r²SCAN with HSE06 band edges run on YB12 on F-terminated diamond(110) (remark: this method failed its lab check) finished: Schottky barrier to the conduction band = 0.20 eV, Schottky barrier to the valence band = 5.09 eV
r²SCAN with HSE06 band edges run on Re on InAlAs2(001) (remark: this method failed a lab check: a barrier's change between two contacts on one III–V crystal; this method failed a lab check: a barrier's change between two nitrides or other such compounds on Si or Ge) finished: Schottky barrier to the conduction band = 0.59 eV, Schottky barrier to the valence band = 0.77 eV
r2SCAN meta-GGA run on Al_Si at the Er3Si5(11-21)/Si(001) interface, 1.69·10¹⁴ at./cm² (remark: another sort of site lies lower; an idealized interface; this method failed its lab check) finished: n-type Schottky barrier height = 0.54 eV, hole barrier height = 0.24 eV
r²SCAN+rVV10 with HSE06 band edges run on Pm-3m NiAl (110) on P4/nmm PrSF (001) (remark: this method failed a lab check: a barrier's change between two metals on one substrate; 4f levels left out) finished: Schottky barrier to the conduction band = -0.16 eV, Schottky barrier to the valence band = 2.24 eV
r²SCAN+rVV10 with HSE06 band edges run on P42/nmc Nb4O5 (100) on P-4m2 AlGaAs2 (100) [zincblende (110)] (remark: this method failed a lab check: a barrier's change between two metals on one substrate) finished: Schottky barrier to the conduction band = 0.91 eV, Schottky barrier to the valence band = 0.84 eV
r²SCAN with HSE06 band edges run on c-BN (110) with a PtIn2 overlayer (remark: this method failed its lab check) finished: Schottky barrier to the conduction band = 2.14 eV, Schottky barrier to the valence band = 3.64 eV
r²SCAN with hybrid band edges run on a-In2Si2O7/GaN interface (remark: a learned potential made the glass; this method failed a lab check: barrier for electrons) finished: electron injection barrier = 0.395 eV
r²SCAN with HSE06 band edges run on AlGaN2 (10-10) with a Zr2Rh overlayer (remark: this method failed its lab check) finished: Schottky barrier to the conduction band = 1.69 eV, Schottky barrier to the valence band = 2.49 eV
r²SCAN with HSE06 band edges run on Ge (001) with a BeCu overlayer (remark: this method failed its lab check) finished: Schottky barrier to the conduction band = 0.58 eV, Schottky barrier to the valence band = 0.07 eV
r²SCAN with HSE06 band edges run on EuSi2 on Si(001), with segregated Sc (remark: this method failed its lab check) finished: Schottky barrier to the conduction band = 0.41 eV, Schottky barrier to the valence band = 0.71 eV
r²SCAN+rVV10 with HSE06 band edges run on Pt (111)/Sr-terminated SrZrO3 (010) interface finished: Schottky barrier to the conduction band = 2.64 eV
r²SCAN+rVV10 with HSE06 band edges run on Pnma PtGe (011) on P-3m1 Pr2O3 (01-11) (remark: this method failed a lab check: a barrier's change between two metals on one substrate; 4f levels left out) finished: Schottky barrier to the conduction band = 2.21 eV, Schottky barrier to the valence band = 2.98 eV
r²SCAN+rVV10 with HSE06 band edges run on P4/mmm NbIr (101) on I4/mmm Ca4Bi2O (001) (remark: this method failed a lab check: a barrier's change between two metals on one substrate) finished: Schottky barrier to the conduction band = 0.78 eV, Schottky barrier to the valence band = 0.15 eV
r2SCAN meta-GGA run on interfacial C occupying the N site in the TiN(111)/GaN(10-10) junction, 3.03·10¹⁴ at./cm² (remark: a lone dopant may differ; an idealized interface; this method failed its lab check on Si and Ge) finished: n-type Schottky barrier height = 0.85 eV, hole barrier height = 1.50 eV
r²SCAN with HSE06 band edges run on Si (001) with a ScSn2 overlayer (remark: this method failed its lab check) finished: Schottky barrier to the conduction band = 0.12 eV, Schottky barrier to the valence band = 1.00 eV
r²SCAN+rVV10 with HSE06 band edges run on Ta(110) on TiO2(101) (anatase structure) finished: Schottky barrier to the conduction band = 0.00 eV